formula	symmetry	method	remark	result
monoclinic VF₄	P2₁/c, No. 14	MN15	-	calculated Eg 5.66 eV
monoclinic In₃Al₄SbAs₆	Cm, No. 8	HSE06	-	calculated Eg 1.10 eV
rhombohedral Cd₃HgS₃Te	R3m, No. 160	r2SCAN	without LO-TO splitting	highest-frequency Γ mode without LO–TO splitting 264 cm⁻¹
monoclinic SbSeCl	P2₁/m, No. 11	rVV10	-	calculated direct band gap 1.056 eV